| Compound | Space group | System | Functional | Surface energy per unit area [J m⁻²] |
|---|---|---|---|---|
| orthorhombic O8 Sc4 Ti1 | #38 | (010) slab | r²SCAN | 0.96 |